Simulation summary

Fe5Co2(0001) surface [R-3m, no. 166], thickness t = 11.3 Å / DFT-PBEsol / magnetic moment 2.35 μB per atom
SrAuP [P2_13, no. 198] / r²SCAN+D4 / volume 23.9 Å³ per atom
Cd5HgSe4Te2 [Cm], neutral Te interstitial, 36-atom cell, from the pure elements / WC (remark: doubtful: it includes the strain energy of another functional's geometry) / formation energy 1.43 eV
SnSiBi2Te6 [P31m] / DFT-HSE06 / calculated band gap 0.79 eV
Cd2OS [P3m1, no. 156], neutral Cd self-interstitial (Cd_i), 36-atom supercell, referenced to the pure elements / DFT-r2SCAN (remark: doubtful) / formation energy 1.12 eV
CaLaPt4 [F-43m, no. 216], Au substituting for Pt (AuPt), on 1 of 16 sublattice sites / DFT-PBEsol / density of states within about 0.4 eV of the Fermi level 0.547 states/eV per atom
Nb4Mo3Cr [P4/mmm], (110) surface, 11.2 Å film / DFT-PBEsol / calculated band gap 0.00 eV
ScCrAs2(11-20) surface [R-3m, no. 166], thickness t = 5.6 Å / DFT-r2SCAN / density of states within about 0.2 eV of the Fermi level 0.600 states/eV per atom / spin polarisation near the Fermi level 75.83 % / largest spin moment on one atom 3.659 μB
Cd4Zn6TeS3Se6 [Pm, no. 6] / Stillinger-Weber (force field) / transverse speed of sound in a polycrystal 2.531 km/s / elastic Debye temperature 289.7 K
MgHg2S3 [Cmc2_1, no. 36] / DFT-r2SCAN / hole mass (harmonic mean over directions) 0.395 m_e / shear modulus (Hill average) 16.64 GPa / Young's modulus (Hill average) 45.61 GPa / Poisson's ratio (Hill average) 0.371 / longitudinal speed of sound in a polycrystal 3.733 km/s / transverse speed of sound in a polycrystal 1.693 km/s
ScSbS3 [P21/m] / rev-vdW-DF2 / hole mass (harmonic mean over directions) 0.573 m_e
Ag2HgGeSTe3 [Cm, no. 8], Se substituting for S (SeS), on 1 of 4 sublattice sites / PET-OMat-S (machine-learned potential) / substitution energy 0.00 eV
SiGeO4 [C2] / MACE-MPA-0 (machine-learned potential) / volume 14.6 Å³ per atom
TbOCl [P4/nmm], (100) surface, 3.9 Å film / DFT-PBEsol / largest spin moment on one atom 5.762 μB
Au8Al [I4/mmm] / PET-OMAD-S (machine-learned potential) / elastic constant C44 27.69 GPa / Poisson's ratio (Hill average) 0.443 / longitudinal speed of sound in a polycrystal 3.234 km/s / transverse speed of sound in a polycrystal 1.038 km/s / elastic Debye temperature 137.6 K
NbVMo3 [C2/c, no. 15], Fe substituting for Mo (Fe_Mo) (next to 7 Mo, 6 Nb and 1 V), on 1 of 18 sublattice sites / SOGGA / density of states within about 0.4 eV of the Fermi level 0.652 states/eV per atom
8H-silicon carbide [P6_3mc, no. 186], O substituting for C (OC) (site 3 of 4), doped with 12.5% oxygen / DFT-HSE06 / calculated widest gap near the Fermi level 0.704 eV / calculated gap between filled and empty levels 0.469 eV; vs lab value: undoped SiC (8H, P63mc): band gap = 2.86 eV (indirect, exciton gap)
CeGa2(11-20) surface [P6/mmm, no. 191], thickness t = 4.2 Å / DFT-PBEsol / density of states within about 0.2 eV of the Fermi level 2.935 states/eV per atom / spin polarisation near the Fermi level 61.68 % / largest spin moment on one atom 0.984 μB
CSi7(100) surface [C2/m, no. 12], thickness t = 3.7 Å / DFT-r2SCAN / surface energy 0.54 J/m²
LaBiO4, film with its surfaces parallel to the (001) planes, film thickness ~10 Å, plane indexed on the ordered lattice, S replacing the outermost O atoms / DFT-r2SCAN / electron affinity 5.40 eV
LaIrAl2 [R3m, no. 160], In substituting for Al (InAl) (site 2 of 2), on 1 of 16 sublattice sites / DFT-PBEsol / substitution energy 0.45 eV
AuBO2 [C2/c] / rev-vdW-DF2 / calculated band gap 1.54 eV
Hf4TiSSe9 [Cm, no. 8] / r²SCAN+rVV10 / hole mass (harmonic mean over directions) 0.254 m_e
La4Zn3Ga [R-3m], (11-20) surface, 7.8 Å film / HISS (remark: doubtful: the cell's symmetry or starting geometry may have kept it from a lower structure) / work function 3.16 eV